Calculated properties

When CaAuSi2 (P2_1/m) is calculated with r2SCAN, the Bader partial charge averaged over Ca sites is 1.41 e, the Bader partial charge averaged over Au sites is -1.09 e and the Bader partial charge averaged over Si sites is -0.16 e.
When UNi4Al (F-43m) is calculated with r2SCAN, the Bader partial charge averaged over U sites is 1.17 e, the Bader partial charge averaged over Ni sites is -0.51 e and the Bader partial charge averaged over Al sites is 0.88 e.
We ran r2SCAN on Y2Co2Sn (Cmmm) and found that its Bader partial charge averaged over Y sites is 1.60 e, its Bader partial charge averaged over Co sites is -0.98 e and its Bader partial charge averaged over Sn sites is -1.24 e.
We ran r2SCAN+rVV10 on Na2CeI6 (R-3) and found that its Bader partial charge averaged over Na sites is 0.86 e, its Bader partial charge averaged over Ce sites is 1.87 e and its Bader partial charge averaged over I sites is -0.60 e.
When HfCo2Sn2 (Pmmn) is calculated with r2SCAN, the Bader partial charge averaged over Hf sites is 1.48 e, the Bader partial charge averaged over Co sites is -0.76 e and the Bader partial charge averaged over Sn sites is 0.02 e.
When MoO2(OH)2·H2O (Pc) is calculated with r2SCAN+rVV10, the Bader partial charge averaged over Mo sites is 2.86 e, the Bader partial charge averaged over O sites is -1.08 e and the Bader partial charge averaged over H sites is 0.64 e.
When GaAlN2 (Pmc2_1) is calculated with r2SCAN, the Bader partial charge averaged over Ga sites is 1.65 e, the Bader partial charge averaged over Al sites is 2.49 e and the Bader partial charge averaged over N sites is -2.07 e.
When La4CoCl5 (C2/m) is calculated with r2SCAN+rVV10, the Bader partial charge averaged over La sites is 1.49 e, the Bader partial charge averaged over Co sites is -1.91 e and the Bader partial charge averaged over Cl sites is -0.81 e.